DFT-r2SCAN gives bromine incorporated on the oxygen sublattice in anatase O2Ti a distance from the Br atom to its nearest neighbour, O (charge +5) of 1.97 Å and a displacement of the Br atom from the lattice site (charge +5) of 2.68 Å.